Computed values

## Ag segregant at the Σ11 (113)[1-10] STGB in fcc Cu, solute concentration at the boundary of 1 atom/0.85 nm²
GGA-PBEsol results
remark: the same calculation in r2SCAN missed its lab check
segregation energy from a substitutional site in bulk Cu (negative if bound) (most stable site): -0.25 eV